DFT results

r²SCAN+rVV10 predicts that Re_4/β-Si₃N₄(0001) (bare surface) (lowest-energy structure lying parallel to the surface) (remark: the surface is metastable, as it has a lower form; the flat form isn't level) has a d_min(Re-Re) in the cluster of 2.27 Å, a shortest interatomic distance to N in the surface of 1.96 Å, a Bader charge transfer from the cluster to the support (positive when the cluster loses electrons) of 1.06 e, a net Hirshfeld spin moment of the cluster of 1.7 Bohr magnetons and a metal–support adhesion energy of the whole cluster, with the free cluster held in its adsorbed shape (positive if bound) of 12.88 eV.